Simulation summary

1. RhCuBe2 in P4/mmm: r²SCAN atomic volume 10.2 Å³ per atom
2. lead tantalum oxide (Pb2Ta2O7) in Cmmm: r²SCAN+rVV10 calculated energy gap 0.93 eV
3. lead platinum tin oxide (Pb4Pt3Sn5O24) in P2: HSEsol calculated smallest valence-to-conduction band separation at the same k-point 1.97 eV, calculated band gap including spin-orbit coupling 1.83 eV, crystal density 9.20 g cm⁻³, signed distance to the hull of all other phases (positive above) 31 meV per atom
4. SrCaBN2Cl in Pnma: r²SCAN ΔHf -1.72 eV/atom